tetragonal SnGa4Sb2Se in I-42m, No. 121, C incorporated on the Sb sublattice by r2SCAN+rVV10 with HSE06 band edges → acceptor level (0/-1) above Ev 0.02 eV, acceptor level (0/-1) below Ec 0.65 eV
ullmannite-type PdSbSe(110), outermost layer Se, subsurface Pd2SbSe by DFT (r2SCAN) → shift of the outer Se atoms toward the vacuum, relative to the slab midplane -0.30 Å